Simulation summary

| Crystal | Symmetry | Case | Functional | Workfunction [eV] |
|---|---|---|---|---|
| Sr2Ag3In6 (10-10) | P-62m | 14.6 Å film | GGA-PBEsol | 3.43 |